First-principles data

According to HSE06@PBE, CsNbO3 (space group P4mm) has a calculated Eg^dir of 4.161 eV.

At the EAM (force field) level, CoNiPt (space group #156) shows a second-order elastic constant C44 of 53.80 GPa, a νH of 0.360, a polycrystalline P-wave velocity of 4.317 km s⁻¹, a polycrystalline transverse sound velocity of 2.019 km s⁻¹ and an elastic Debye temperature θD of 293.9 K.